Computed values

Crystal & System & Method & Remark & log10 of the rate constant for desorption in s⁻¹ at 200 °C & log10 of the rate constant for desorption in s⁻¹ at 300 °C & log10 of the rate constant for desorption in s⁻¹ at 400 °C \\
\hline
SiCl3F adsorbed on Ni-terminated δ-Ni2Si(100) (axes b < a < c) & - & detailed balance with unit sticking on rev-vdW-DF2 & this method missed its lab check on binding energies & 8.0 & 9.4 & 10.4 \\
AlHI$_{2}$ adsorbed on θ-CuAl$_{2}$(001) with Al termination & - & detailed balance with unit sticking on rev-vdW-DF2 & this method missed its lab check on binding energies & -3.4 & 0.2 & 2.7 \\
Al(acac)I2 adsorbed on Al/Ir-terminated IrAl(110) & acac: acetylacetonate & detailed balance with unit sticking on rev-vdW-DF2 & this method missed its lab check on binding energies; some starts fell apart, so it may be short-lived & -5.3 & -0.8 & 2.3 \\
cyclo[C(CH2CH3)CH2CH2CH2CH2CH] adsorbed on Mo(110) & - & detailed balance with unit sticking on optB88-vdW//rev-vdW-DF2 & the same calculation in rev-vdW-DF2 missed its lab check on binding energies & 1.7 & 4.7 & 6.7 \\